Computed values

Within ωB97M-V//ωB97X-D3(BJ), gaseous ZrF4(PMe3) (name: tetrafluoro(trimethylphosphine)zirconium) (remark: not checked against measurements; the ion is at best metastable; a dipole-bound anion wouldn't show in this basis) is found to have an AEA of -0.01 eV.
The reaction Ru(C6H6)(chd) → Ru(C6H6)* + chd (Ru(C6H6)(chd) = (benzene)(1,3-cyclohexadiene)ruthenium) at a full inhibitor layer of acetic acid (bound by AcOH + OH* → C2H3O2* + H2O; 3.4 per nm²), less one molecule per cell, on amorphous SiO<sub>2</sub> with 4.1 OH per 100 Å² of surface (surface cell area 1.45 nm²) was studied in r2SCAN+rVV10 (remark: not checked against measurements; from a constrained structure, not a true saddle; one patch of a glass that a learned potential made; the constraint may raise the top; the slab has a lower form; the true top may be higher), where its transition-state energy relative to the separated reactants equals 2.42 eV, its E<sub>TS</sub> − E<sub>IS</sub>, with the adsorbed state as initial state (IS) equals 3.17 eV and its ΔE<sub>TS</sub>, inhibited minus uninhibited surface, each at its best site equals 1.82 eV.
an unsupported 12-cation-layer (101) slab cleaved from ferroelectric o-Hf<sub>0.5</sub>Zr<sub>0.5</sub>O<sub>2</sub> (Pca21) (polarization along the c axis, alternating Hf/Zr layers, per 37 Å² surface cell: 3 adsorbed H<sub>2</sub>O per side, 1 H⁺ moved from the positive to the negative side) was studied in r2SCAN+rVV10 (remark: not checked against measurements; some molecules are loosely bound and turn easily; sensitive to the arrangement of H; the k-mesh can miss a band edge), where its ionization energy I at the face with positive polarization charge equals 5.55 eV, its IP (P⁻ surface) equals 5.71 eV, its electron affinity of the positive polar surface equals 1.33 eV, its E<sub>vac</sub> − E<sub>CBM</sub> at the negative polar face equals 1.49 eV and its calculated band gap (counting any surface states) equals 4.22 eV.
Within DFT-PBEsol, HfO<sub>2</sub> (polar orthorhombic Pca2₁) doped with Ca on 3.12% of the cation sublattice and charge-balanced by vacancies on 1.56% of O sites (in-plane lattice fixed to the polar phase's (111) plane at -3% biaxial strain, most stable orientation of this phase, one Hf<sub>31</sub>CaO<sub>63</sub> special quasirandom structure) (remark: not checked against measurements) is found to have a relative energy with respect to the ferroelectric Pca2_1 film of -0.5 meV per formula unit.
A pair made of C substituting for Si and C substituting for Si (CSi–CSi) in β-Si<sub>3</sub>N<sub>4</sub> (charge -1, spin 1/2, about C1 symmetry, nucleus: Si with 4 N at 1.72 to 1.76 Å, 2.77 Å from the atom with the most spin) was studied in DD-PBE0 on HSE06 geometries (remark: this charge is never the stable one; the isotropic part lacks core polarization), where its isotropic hyperfine constant a(²⁹Si) equals -53.9 MHz and its ²⁹Si dipolar hyperfine coupling T (A∥ = a<sub>iso</sub> + 2T) equals -3.31 MHz.
gas-phase AuCl(NH<sub>3</sub>) fragmenting into Au(NH<sub>3</sub>) and atomic chlorine was studied in PBE0-D3(BJ)//ωB97X-D3(BJ) (remark: not checked against measurements), where its BDE(0 K) equals 4.36 eV.
the Rh + Ag system (two neutral atoms in free space) (lowest of the calculated electronic states) was studied in scalar-relativistic r2SCAN, where its HOMO energy at 2.4 Å equals -5.05 eV.
Within PBE0-D3(BJ)//ωB97X-D3(BJ), the gas-phase reaction e + SnO<sub>2</sub> → SnO + O⁺ + 2e (remark: not checked against measurements) is found to have a thermodynamic threshold energy at 0 K of 16.18 eV.
Within RPBE//rev-vdW-DF2, the reaction SiH2OC(CH3)(CHC(CH3)(O))* → SiHOC(CH3)(CHC(CH3)(O))* + H* on Ni/Si-terminated NiSi(111) (remark: not checked against measurements) is found to have a ΔE of reaction with adsorbates at infinite separation of -0.67 eV.
Tc substituting for Si (TcSi) in zinc-blende SiGe [F-43m, no. 216] (alloy with ordered site occupancy, spin-only moment 2 μ_B at charge state +1, 1 μ_B at charge state 0) was studied in DFT-HSE06 (remark: such values missed their lab check), where its Franck–Condon relaxation energy in charge state +1 after a vertical transition from charge state 0 equals 0.07 eV, its HR factor, q = +1, starting at the q = 0 geometry equals 2.8, its effective vibrational quantum ħΩ at charge +1 along the generalized coordinate Q between charge states +1 and 0 equals 24 meV, its Franck–Condon relaxation energy in charge state 0 after a vertical transition from charge state +1 equals 0.07 eV, its HR factor, q = 0, starting at the q = +1 geometry equals 2.9 and its effective vibrational quantum ħΩ at charge 0 along the generalized coordinate Q between charge states +1 and 0 equals 25 meV.
Within RPBE, W at the Σ17 (530)[001] symmetric tilt grain boundary in bcc Mo (one solute atom per 0.87 nm²) (remark: only its sign in r2SCAN was checked against measurements) is found to have a free-surface minus interface segregation energy per solute atom (Rice-Wang, negative = embrittling), with the most stable site on either fracture surface of -0.02 eV.
N incorporated in place of trivalent Si (bonded to three Si) near the interface of the HfO<sub>2</sub>/Si(001) stack (0.7 Å from the bottom HfO<sub>2</sub>/Si(001) interface (interface 2), on the Si side) was studied in TASK (remark: one site in one model; one charge is only metastable; its depth differs with its charge; the same calculation in HSE06 missed its lab check), where its E(0/-1) − E<sub>V</sub>, with E<sub>V</sub> of Si equals 1.23 eV.
the reaction SiHCl3* → SiCl3* + H* on Si-terminated Mo5Si3(110) was studied in RPBE//rev-vdW-DF2 (remark: not checked against measurements), where its ΔE of reaction with adsorbates at infinite separation equals -0.89 eV.
Within DFT-PBEsol, a random distribution of Al on the Ti sublattice of TiN [Fm-3m, no. 225] (c = 5.8/100 per lattice site, or 12% relative to Ti sites only) is found to have a minimum interatomic distance r<sub>min</sub> for Al-Al pairs of 2.89 angstrom, a shortest Al–Ti distance of 2.95 angstrom, a shortest Al–N distance of 2.00 angstrom, a minimum interatomic distance r<sub>min</sub> for Ti-Ti pairs of 2.90 angstrom, a shortest Ti–N distance of 2.04 angstrom and a minimum interatomic distance r<sub>min</sub> for N-N pairs of 2.78 angstrom.
Within PBEsol (partly with r2SCAN force constants) + T-matrix and Boltzmann transport, Nb substituting for Al (NbAl) in α-Al<sub>2</sub>O<sub>3</sub> (orientation-averaged, defect charge -1, spin moment 3 μ<sub>B</sub>, neglecting scattering by free electrons and holes) (remark: the same calculation in r2SCAN missed its lab check on dopants that give free carriers; the defect's scattering is probably a little low; leaves out scattering by the defect's spin or reorientation) is found to have a defect concentration giving Δκ<sub>L</sub>/κ<sub>L</sub>,0 = −10% at 300 K of 2.1e+19 per cm³ and a defect concentration giving Δκ<sub>L</sub>/κ<sub>L</sub>,0 = −50% at 300 K of 3.6e+20 per cm³.
Within B3LYP-D4/C-PCM with no outer waters, aqueous [Co(NH3)2(OH)(H2O)3]⁺ (octahedral, quartet) is found to have a maximum harmonic vibrational wavenumber of 3840 cm⁻¹.